| Compound | Space group | Case | Functional | Remark | Result |
|---|---|---|---|---|---|
| Sc5Cu4Al | P4/mmm | (110) facet, 9.1 Å film | DFT-PBEsol | - | density of states within about 0.2 eV of the Fermi level 0.924 states/eV per atom |
| CaZnSn | P63mc | - | v2-sregTM | - | density of states within about 0.2 eV of the Fermi level 0.110 states/eV per atom |
| Ti2ZnSn | I4/mmm | (100) facet, 8.0 Å film | r2SCAN+D3(BJ) | - | density of states within about 0.2 eV of the Fermi level 0.989 states/eV per atom |
| Ca2Ga3Al | Cm | (010) facet, 4.5 Å film | DFT-HSE06 | doubtful | density of states within about 0.2 eV of the Fermi level 0.682 states/eV per atom |
| Hf2Co2Au | P4/mbm | - | HLE17 | - | density of states within about 0.2 eV of the Fermi level 0.886 states/eV per atom |
| GdCo2B2 | - | thin (101)-oriented layer, about 10 Å thick, with Ir for the outermost Co | DFT-PBEsol | - | density of states within about 0.2 eV of the Fermi level 0.401 states/eV per atom; spin polarisation near the Fermi level 7.17 %; largest spin moment on one atom 6.978 μB |
| NbPdGa | I4mm | - | HISS | - | density of states within about 0.2 eV of the Fermi level 0.316 states/eV per atom; mean Fermi velocity 6.181 10⁵ m/s |
| Pd2AuSn4 | C2/m | (110) surface, 7.5 Å film | DFT-r2SCAN | doubtful | density of states within about 0.2 eV of the Fermi level 0.480 states/eV per atom |